Simulation summary

We ran HSE06+SOC on the GaSb–In0.1875Al0.8125As0.125Sb0.875 heterointerface on a (001) GaSb substrate and found that its electron barrier from the first layer into the second is 0.441 eV, its hole barrier from the first layer into the second is 0.379 eV, its computed first layer's gap is 0.589 eV and its computed second layer's gap is 1.409 eV.
When the SrSnO3–KNb0.75Ta0.25O3 heterointerface on a (001) KNb0.75Ta0.25O3 substrate is calculated with a dielectric-dependent hybrid+SOC (remark: this method failed a lab check: barrier for electrons), the electron barrier from the first layer into the second is -0.869 eV.
When the Ge–Al0.5625Ga0.4375As0.6875P0.125Sb0.1875 heterointerface on a (110) Ge substrate is calculated with HSE06+SOC (remark: this method failed a lab check: barrier for electrons), the electron barrier from the first layer into the second is 0.122 eV.
When the Ge–Si0.28125Ge0.65625Sn0.0625 heterointerface on a (001) Ge substrate is calculated with HSE06+SOC, the electron barrier from the first layer into the second is -0.020 eV, the hole barrier from the first layer into the second is 0.139 eV, the computed first layer's gap is 0.716 eV and the computed second layer's gap is 0.835 eV.
When the In0.9375Al0.0625As0.5625P0.4375–InP0.8125As0.1875 heterointerface on a (110) InP substrate is calculated with HSE06+SOC, the electron barrier from the first layer into the second is 0.064 eV, the hole barrier from the first layer into the second is 0.197 eV, the computed first layer's gap is 0.919 eV and the computed second layer's gap is 1.180 eV.
We ran HSE06+SOC on the GaSb0.9375As0.0625–InP heterointerface on a (001) InP substrate and found that its electron barrier from the first layer into the second is -0.523 eV, its hole barrier from the first layer into the second is 1.219 eV, its computed first layer's gap is 0.688 eV and its computed second layer's gap is 1.384 eV.
When the InAs–In0.8125Al0.125Ga0.0625As0.875Sb0.125 heterointerface on a (001) InAs substrate is calculated with HSE06+SOC, the electron barrier from the first layer into the second is 0.157 eV, the hole barrier from the first layer into the second is -0.086 eV, the computed first layer's gap is 0.300 eV and the computed second layer's gap is 0.370 eV.
We ran HSE06+SOC on In0.5Al0.25Ga0.25As/In0.8125Ga0.1875As on InP(001) and found that its electron barrier from the first layer into the second is -0.367 eV, its hole barrier from the first layer into the second is -0.225 eV, its computed first layer's gap is 1.013 eV and its computed second layer's gap is 0.421 eV.
We ran HSE06+SOC on the Al0.6875In0.3125As–Ga0.3125In0.6875P heterointerface on a (001) Ga0.3125In0.6875P substrate and found that its electron barrier from the first layer into the second is -0.422 eV, its hole barrier from the first layer into the second is 0.154 eV, its computed first layer's gap is 1.900 eV and its computed second layer's gap is 1.632 eV.
We ran HSE06+SOC on the InAs–In0.9375Al0.0625As0.8125P0.1875 heterointerface on a (001) InAs substrate and found that its electron barrier from the first layer into the second is 0.165 eV, its hole barrier from the first layer into the second is 0.051 eV, its computed first layer's gap is 0.300 eV and its computed second layer's gap is 0.516 eV.
We ran HSE06+SOC on the Al0.8125In0.1875P–GaP heterointerface on a (001) GaP substrate and found that its electron barrier from the first layer into the second is 0.529 eV, its hole barrier from the first layer into the second is -0.383 eV, its computed first layer's gap is 2.072 eV and its computed second layer's gap is 2.218 eV.
When MgS0.25Se0.625Te0.125/MgS0.125Se0.75Te0.125 on InP(001) is calculated with HSE06+SOC, the electron barrier from the first layer into the second is -0.004 eV, the hole barrier from the first layer into the second is -0.049 eV, the computed first layer's gap is 3.125 eV and the computed second layer's gap is 3.071 eV.
We ran HSE06+SOC on the In0.6875Al0.1875Ga0.125As–AlSb0.1875As0.8125 heterointerface on a (001) InP substrate and found that its electron barrier from the first layer into the second is 0.547 eV, its hole barrier from the first layer into the second is 0.150 eV, its computed first layer's gap is 0.794 eV and its computed second layer's gap is 1.491 eV.
We ran a dielectric-dependent hybrid+SOC on the Ba0.5Ca0.5Sn0.5Ge0.5O3–SrTi0.75Sn0.25O3 heterointerface on a (001) NdGaO3 substrate (remark: this method failed a lab check: barrier for electrons) and found that its electron barrier from the first layer into the second is 0.486 eV.
When the Al0.625Ga0.375As0.6875P0.3125–AlAs heterointerface on a (110) GaAs substrate is calculated with HSE06+SOC, the electron barrier from the first layer into the second is -0.109 eV, the hole barrier from the first layer into the second is 0.111 eV, the computed first layer's gap is 1.967 eV and the computed second layer's gap is 1.969 eV.
When InP/Al0.3125Ga0.6875As0.625Sb0.375 on InP(001) is calculated with HSE06+SOC, the electron barrier from the first layer into the second is 0.374 eV, the hole barrier from the first layer into the second is -0.677 eV, the computed first layer's gap is 1.384 eV and the computed second layer's gap is 1.082 eV.
We ran HSE06+SOC on the Cd0.4375Zn0.5625Se–CdS heterointerface on a (001) Cd0.4375Zn0.5625Se substrate and found that its electron barrier from the first layer into the second is -0.257 eV, its hole barrier from the first layer into the second is 0.566 eV, its computed first layer's gap is 1.802 eV and its computed second layer's gap is 2.111 eV.
When the ZnO–Mg0.25Cd0.0625Zn0.6875O heterointerface on a (0001) GaN substrate is calculated with HSE06+SOC, the electron barrier from the first layer into the second is 0.146 eV, the computed first layer's gap is 2.459 eV and the computed second layer's gap is 2.854 eV.
We ran HSE06+SOC on the Al0.4375Ga0.5625As0.3125P0.6875–AlP heterointerface on a (001) GaP substrate and found that its electron barrier from the first layer into the second is -0.355 eV, its hole barrier from the first layer into the second is 0.606 eV, its computed first layer's gap is 1.954 eV and its computed second layer's gap is 2.204 eV.
We ran HSE06+SOC on Si0.46875Ge0.53125/Si0.75Ge0.25 on Si0.75Ge0.25(001) and found that its electron barrier from the first layer into the second is -0.144 eV, its hole barrier from the first layer into the second is 0.285 eV, its computed first layer's gap is 0.879 eV and its computed second layer's gap is 1.020 eV.
When the AlSb0.25P0.75–Ge0.875Si0.125 heterointerface on a (110) Ge substrate is calculated with HSE06+SOC (remark: this method failed a lab check: barrier for electrons), the electron barrier from the first layer into the second is 0.198 eV.
We ran HSE06+SOC on the Ga0.4375Al0.5625P–Ga0.9375In0.0625P heterointerface on a (001) GaP substrate and found that its electron barrier from the first layer into the second is 0.316 eV, its hole barrier from the first layer into the second is -0.366 eV, its computed first layer's gap is 2.211 eV and its computed second layer's gap is 2.161 eV.
We ran HSE06+SOC on InAs0.1875P0.8125/In0.75Ga0.25As on InP(001) and found that its electron barrier from the first layer into the second is -0.339 eV, its hole barrier from the first layer into the second is -0.379 eV, its computed first layer's gap is 1.166 eV and its computed second layer's gap is 0.448 eV.
We ran HSE06+SOC on In0.5Al0.125Ga0.375P/AlAs on AlAs(001) and found that its electron barrier from the first layer into the second is -0.062 eV, its hole barrier from the first layer into the second is -0.012 eV, its computed first layer's gap is 2.067 eV and its computed second layer's gap is 1.992 eV.
We ran HSE06+SOC on the Ga0.875In0.125Sb–Ga0.125Al0.875Sb heterointerface on a (001) GaSb substrate and found that its electron barrier from the first layer into the second is 0.511 eV, its hole barrier from the first layer into the second is 0.430 eV, its computed first layer's gap is 0.453 eV and its computed second layer's gap is 1.394 eV.
When In0.6875Al0.1875Ga0.125P/In0.6875Ga0.3125As0.5625P0.4375 on InP(001) is calculated with HSE06+SOC, the electron barrier from the first layer into the second is -0.467 eV, the hole barrier from the first layer into the second is -0.287 eV, the computed first layer's gap is 1.639 eV and the computed second layer's gap is 0.884 eV.
When the Pb0.5Ba0.5SnO3–PbSnO3 heterointerface on a (001) Pb0.5Ba0.5SnO3 substrate is calculated with a dielectric-dependent hybrid+SOC (remark: this method failed a lab check: barrier for electrons), the electron barrier from the first layer into the second is 0.496 eV.
We ran HSE06+SOC on In0.4375Al0.5625As/In0.3125Ga0.6875As on InP(001) and found that its electron barrier from the first layer into the second is -0.576 eV, its hole barrier from the first layer into the second is -0.363 eV, its computed first layer's gap is 1.528 eV and its computed second layer's gap is 0.589 eV.
When GaAs0.9375Sb0.0625/AlAs0.6875Sb0.3125 on AlAs0.6875Sb0.3125(001) is calculated with HSE06+SOC, the electron barrier from the first layer into the second is 0.512 eV, the hole barrier from the first layer into the second is 0.322 eV, the computed first layer's gap is 0.765 eV and the computed second layer's gap is 1.599 eV.
We ran HSE06+SOC on AlN/Al0.1875Ga0.8125N on AlN(0001) and found that its electron barrier from the first layer into the second is -1.211 eV, its computed first layer's gap is 5.636 eV and its computed second layer's gap is 3.693 eV.
We ran a dielectric-dependent hybrid+SOC on the BaGe0.25Sn0.75O3–SrZrO3 heterointerface on a (001) SrZrO3 substrate (remark: this method failed a lab check: barrier for electrons) and found that its electron barrier from the first layer into the second is 3.328 eV.
When the CdTe–InSb heterointerface on a (110) CdTe substrate is calculated with HSE06+SOC (remark: this method failed a lab check: barrier for electrons), the electron barrier from the first layer into the second is -0.482 eV.